{"compound": "the reaction CH3OH* → CH2OH* + H* on Ru(10-15) precovered with 1.2 dmbd per nm²", "system": "1.69 nm² cell, dmbd: 2,3-dimethylbutadiene", "method": "rev-vdW-DF2", "remark": "this method missed its lab check on clean surfaces' barriers; the clean surface's cell may differ in width", "transition-state destabilisation relative to the clean surface, both energies referenced to the gas (positive = less stable) [eV]": 0.02}
{"compound": "reaction Ir(Me-amd)(CO)2* → Ir(CH3NC(CH3)NCH2)(CO)2* + H* on Ir(111) precovered with 23.6 B per nm²", "system": "1.61 nm² cell, Me-amd: N,N'-dimethylacetamidinate", "method": "RPBE//rev-vdW-DF2", "remark": "the surface itself rearranges; the layer rearranges into a higher form than its reference, and a lower one may exist; the search may have missed a lower arrangement of the layer; the barrier may be too low, as DFT didn't follow the whole path; the clean surface's cell may differ in width", "transition-state destabilisation relative to the clean surface, both energies referenced to the gas (positive = less stable) [eV]": 0.15}
{"compound": "reaction Rh(EtCp)(CO)2* + H* → Rh(CO)2* + EtCpH* on Rh(111) precovered with 10.2 H per nm²", "system": "1.57 nm² cell, EtCpH: 1-ethylcyclopentadiene", "method": "RPBE//rev-vdW-DF2", "remark": "the barrier may be too high, as the path starts above the reactants' lowest state; the clean surface's value is doubtful; the clean surface's cell may differ in width", "transition-state destabilisation relative to the clean surface, both energies referenced to the gas (positive = less stable) [eV]": 0.91}
{"compound": "surface reaction Mo(N(CH3)2)4(ads) → Mo(CH3NCH2)(N(CH3)2)3(ads) + H(ads) on Mo(321) at a preadsorbed Al coverage of 5.4 nm⁻²", "system": "slab area 1.67 × 10⁻¹⁴ cm² per cell", "method": "r²SCAN+rVV10//rev-vdW-DF2", "remark": "the same calculation in rev-vdW-DF2 missed its lab check on clean surfaces' barriers; the clean surface was searched harder than the layer", "transition-state destabilisation relative to the clean surface, both energies referenced to the gas (positive = less stable) [eV]": 1.46}
{"compound": "the reaction Ti(C6H6)2* → Ti(cyclo[CCHCHCHCHCH])(C6H6)* + H* on Si-terminated C54-TiSi2(111) precovered with 7.7 CH3 per nm²", "system": "1.82 nm² cell", "method": "rev-vdW-DF2", "remark": "this method missed its lab check on clean surfaces' barriers; the surface itself rearranges; the layer rearranges into a higher form than its reference, and a lower one may exist; the barrier may be too low, as DFT didn't follow the whole path; it binds differently on the clean surface", "transition-state destabilisation relative to the clean surface, both energies referenced to the gas (positive = less stable) [eV]": 2.26}